First-principles data

trigonal Ba₃SrNb₂O₉ (P3̄m1), fluorine incorporated on the oxygen sublattice (6-fold site), on 1 of 18 sublattice sites | GGA-PBEsol | a-axis length 5.953 angstrom | unit-cell parameter c 7.505 angstrom | average distance from the dopant site to its 2 nearest neighbors 2.280 angstrom | per-atom volume change ΔV/V_0 -0.565 %
tetragonal YBiO₄ (I4₁/amd), lead incorporated on the yttrium sublattice, on 1 of 4 sublattice sites | GGA-PBEsol (remark: doubtful: it includes the strain energy of another functional's geometry) | ΔE_sub 7.23 eV
rhombohedral Ti₃NbN₄ (R3̄m) | PET-OMat-S (machine-learned potential) | elastic tensor component C44 172.5 GPa
SnSi4Ge5 (I-4m2), neutral Sn-on-Si antisite (site 1 of 2), 30-atom cell, from the pure elements | PET-OMAD-S (machine-learned potential) | defect formation enthalpy ΔH_f 0.19 eV
orthorhombic LuAlTa₂O₈ (Immm) | SevenNet-0 (machine-learned potential) | atomic volume 11.8 Å³ per atom
tetragonal Ir₃Rh (I4/mmm), neutral rhodium vacancy, Rh-rich limit, 32-atom supercell | PET-MAD-S 1.6 (machine-learned potential) | defect formation enthalpy ΔH_f 1.84 eV
tetragonal ZrNbCN (P4/mmm), neutral carbon vacancy, 32-atom simulation cell, with respect to the elemental phases | SevenNet-0 (machine-learned potential) | defect formation enthalpy ΔH_f 1.17 eV
L10 NiCu, zinc incorporated on the copper sublattice, on 1 of 16 sublattice sites | GGA-PBEsol (remark: doubtful) | DOS near E_F (about ±0.4 eV) 1.079 states/eV per atom
CuSb4AlTe8 (C2/m), sheet, 1 layer | rev-vdW-DF2 | calculated VBM–CBM gap 0.16 eV
In3AlO6 (R3), neutral Al vacancy, 40-atom cell | GGA-PBE | calculated largest energy gap near the Fermi level 1.547 eV | calculated gap between the highest occupied and lowest unoccupied levels 0.000 eV
cubic diamond (C) | GGA-PBE | arithmetic mean of the Voigt and Reuss shear moduli 521.1 GPa | polycrystalline Young's modulus (Hill) 1119 GPa | elastic tensor component C11 1057 GPa | elastic tensor component C12 126.8 GPa | elastic tensor component C44 562.1 GPa | Poisson's ratio (Voigt–Reuss–Hill average) 0.073; vs experimental value: shear modulus = 535.7 GPa (diamond, isotropic polycrystal average), Young's modulus = 1000 GPa (diamond, 298 K), C11 = 1076.4 GPa (cubic, 298 K), C12 = 125 GPa (diamond, single crystal, 298 K, adiabatic), C44 = 577 GPa (diamond, 293 K), Poisson's ratio = 0.07 (diamond, CVD)
tetragonal HfNi₂Si₂ (I4/mmm), (1 0 0) surface plane, 7.4-Å-thick slab | GGA-PBEsol | specific surface energy 2.53 J m-2
trigonal CaCd₂P₂ (P3̄m1), (112̄0) surface plane, 6.5-Å-thick slab | r²SCAN | E_vac − E_CBM 3.84 eV
trigonal SrCdAl₂Sb (P3m1) | GGA-PBEsol | atomic volume 26.9 Å³ per atom
1T-SnSSe, free-standing 2D crystal, N = 5 layers | r²SCAN (remark: doubtful) | E_vac − E_CBM 6.10 eV
orthorhombic ordered NiGe₀.₅Si₀.₅ (Pmc2₁), (0 1 0) surface plane, 5.6-Å-thick slab | GGA-PBE | DOS near E_F (about ±0.2 eV) 0.629 states/eV per atom
rutile TiO₂, (1 0 0) surface plane, 11.5-Å-thick slab | r²SCAN | E_vac − E_CBM 5.55 eV; vs experimental value: TiO2 (rutile, P42/mnm): electron affinity = 3.9 eV (approximate)
NiCu2Al (F-43m), (110) surface, 4.0 Å film | GGA-PBEsol | work function Φ 4.70 eV
orthorhombic Fe₃PtPdNi (Amm2), (0 1 0) surface plane, 7.4-Å-thick slab | EAM (force field) | specific surface energy 2.03 J m-2
HfTiVN3 (P3m1), (11-20) surface, 6.1 Å film | GGA-PBE (remark: doubtful) | DOS near E_F (about ±0.2 eV) 0.539 states/eV per atom
AlSb (F-43m), (110) surface, 4.4 Å film | HSE06@PBE | ionization energy 5.49 eV; vs experimental value: ionisation energy = 5.22 eV (single crystal, (110) face, 2e+17 carriers per cm³, 300 K, p-type, photoemission threshold)
trigonal NbMoSSe₃ (P3m1), phosphorus incorporated on the sulfur sublattice, on 1 of 4 sublattice sites | GGA-PBE | DOS near E_F (about ±0.4 eV) 0.355 states/eV per atom
Bi₂InSbTe₆, free-standing 2D crystal | SCAN (remark: doubtful) | E_vac − E_CBM 4.77 eV
Ag, (111)-oriented film, thickness of about 9 Å, with substitution of the outermost Ag by Fe | GGA-PBEsol | work function Φ 4.44 eV
InN, (101̄0) surface plane, 9.3-Å-thick slab | revPBE+D3(BJ) | E_vac − E_CBM 4.44 eV; vs experimental value: InN (P63mc): electron affinity = 5.8 eV (approximate)
PtSeTe, free-standing 2D crystal | GGA-PBE (remark: doubtful) | ionization energy 5.58 eV
L12 Fe₃Ni | GGA-PBEsol (remark: doubtful: the cell and its end members may not have kept one structure) | enthalpy of mixing ΔH_mix with respect to pure Fm3̄m iron and Fm3̄m nickel -10.52 meV per atom
theta-TaN (P-6m2), (11-20) surface, 5.9 Å film | GGA-PBE | specific surface energy 3.00 J m-2
hexagonal ordered InGa₀.₅Al₀.₅O₃ (P6̄m2), neutral aluminum-on-indium antisite defect, 30-atom simulation cell, with respect to the elemental phases | PBE+D3 (remark: doubtful: it includes the strain energy of another functional's geometry) | defect formation enthalpy ΔH_f -3.11 eV
InAlN2 (P3m1), Ge substituting for Al (site 1 of 3), 1 in 9 | GGA-PBE | calculated gap between the highest occupied and lowest unoccupied levels 0.000 eV
WSSe, free-standing 2D crystal | HSE | calculated largest energy gap near the Fermi level 2.264 eV | calculated gap between the highest occupied and lowest unoccupied levels 2.264 eV
monoclinic ordered In₀.₂Ga₀.₄Al₀.₄P₀.₂As₀.₈ (Cm) | PBEsol+D3(BJ) | effective mass of electrons 0.05 m_0